Simulation summary

one Zr atom on free-standing graphene with a hexavacancy (one ring removed)
functional: HSE06+rVV10 on r2SCAN+rVV10 geometries
remark: the same calculation in r2SCAN+rVV10 missed its lab check
binding energy at the most stable site, relative to the free atom (positive = bound): 10.45 eV
energy at the most stable site relative to an adatom on the pristine sheet: -8.45 eV

polar dissociation of an isolated ClF3 molecule to ClF2⁺ and F⁻ by electron impact
functional: ωB97M-V//ωB97X-D3(BJ)
remark: not checked against measurements
minimum energy thermochemically required for the reaction at 0 K: 9.37 eV

aqueous conversion of [In(CH3S)(H2O)5]²⁺ (distorted octahedral, singlet, ligand bound by 1 thiol S) to [In(CH3S)(H2O)6]²⁺ (pentagonal bipyramidal, singlet, ligand bound by 1 thiol S), balanced by liquid water; ligand, in any protonation state: methanethiolate
functional: PBE0-D3(BJ)/SMD//B3LYP-D4 with no outer waters
remark: not checked against measurements
ΔG°(25 °C): 22.7 kJ mol⁻¹

amorphous 3:2:1 indium-gallium-zinc oxide, O atom (bonded to 2 In and 1 Zn; 3.34 Å from the defect) at interstitial H (charge -1; as H on metal; nearest metals Zn at 1.8 Å, In at 1.9 Å, Ga at 2.9 Å, Zn at 3.1 Å and In at 3.1 Å)
functional: r2SCAN
remark: such values missed their lab check; a learned potential made the glass; usually not the lowest form at this charge
¹⁷O quadrupolar coupling constant C_Q: 5.07 MHz
quadrupolar asymmetry parameter η_Q: 0.07

monoclinic zirconia, pair made of a N-for-O substitution and a Si-for-Zr substitution, charge +3, at a 3-fold site of O, C1 symmetry, local vibrational mode: the only one
functional: PBEsol at r2SCAN's lattice
remark: its lab check passed, but had no case like this
harmonic wavenumber ν̃: 997 1/cm

clean Pt(111) surface, one impact of a neutral 14.3 eV Xe atom, incident at 45° from the normal, on a line that passes 1.84 Å from Pt at the top and 1.91 Å from Pt at the top, slab at 0 K, depths below the host's highest atom, negative above it
functional: r2SCAN molecular dynamics
remark: one trajectory, not a mean
kinetic energy of the substrate at t = 251.2 fs: 1.93 eV
kinetic energy of the substrate at t = 292.6 fs: 2.44 eV

unimolecular decomposition of ZrCl3(OSiH3)(g) to ZrCl2(OSiH3)(g) and Cl(g)
functional: B2GP-PLYP-D3(BJ)//ωB97X-D3(BJ)
remark: not checked against measurements
0 K bond dissociation energy: 5.03 eV

NbN [P-6m2], Co migration by the vacancy mechanism, on Nb's site, paired with a vacancy of Nb
functional: RPBE on r2SCAN geometries
remark: not checked against measurements
impurity–vacancy binding energy (positive if attractive): 0.75 eV

Ni on the Co site at the Σ11 (113)[1-10] symmetric tilt grain boundary in fluorite CoSi2, substituting on the most compressed Co site, one solute atom per 0.94 nm²
functional: r2SCAN
remark: not checked against measurements
impurity segregation energy with respect to a substitutional lattice site in bulk CoSi2 (negative if bound): 0.37 eV

SiHI2(ads) on Si-terminated t-MoSi2(112) (O precoverage = 12.1 nm⁻²), 1.24 nm² cell
functional: optB88-vdW//rev-vdW-DF2
remark: the same calculation in rev-vdW-DF2 missed its lab check on clean surfaces; the surface itself rearranges; the layer has a lower arrangement that the search missed; may include a further rebuilding of the surface
formation energy (gas-phase references: HI, SiH4, H2): -2.31 eV

cleavage of the Si-N bond in Si(NH2)F2-NH2 (a Si3N4 model cluster) by aqueous F⁻, 3 further explicit waters, etchant at 1 mol/L, associative path
functional: PBE0-D3(BJ)/SMD//B3LYP-D4
remark: this method missed its lab check; ωB97M-V's Si-N barriers are far below those from measured etch rates
activation free energy at 25 °C (largest rise from the reactants or any earlier minimum): 53.8 kJ mol⁻¹
log10 of the pseudo-first-order Eyring rate constant per bond in s⁻¹ at 25 °C and 1 mol/L etchant: 3.4

the second intermediate in the aqueous cleavage of the Ga-As bond of Ga(OH)2(H2O)-AsH2 (a cluster model of GaAs) by H3PO4, 2 further explicit waters, etchant at 1 mol/L, a path on which the metal first binds the new group; at this point: with the bond whole and a new group other than water on the metal
functional: B3LYP-D4/C-PCM
internuclear distance of the scissile Ga–As bond to the leaving group: 2.466 Å